Calculated properties

Formula	System	Method	Remark	Result
O vacancy with added N near the amorphous HfO2/amorphous In2O3 interface	d_int = 2.4 Å (in a-In2O3, from interface #1)	DFT-HSE06	one site in one model	M_tot (spin) for charge state 0 1 Bohr magnetons; nearest-neighbor distance of the N atom, to In, charge state 0 2.16 Å; IAO charge of the N atom, charge state 0 -0.72 e; peak single-atom spin from Hirshfeld population analysis, on N, in the 0 charge state 0.70 Bohr magnetons
B_Sc in ScSi(010) (Sc termination, depth 4.8 Å)	axes c < a < b, B relaxes off the site	r2SCAN+rVV10 on rescaled rev-vdW-DF2 geometries	the same calculation in rev-vdW-DF2 missed its lab check on pure metals; run without spin, though it may be magnetic	ΔE_sub (B from BH3(g) − 3/2 H2(g), Sc to Sc(s)) 3.31 eV